## Cs2TaI6 (P-3m1)
DFT-PBEsol results
enthalpy of formation: -1.12 eV atom⁻¹

## Al3P2As (C2/c)
BEEF-vdW results
enthalpy of formation: -0.26 eV atom⁻¹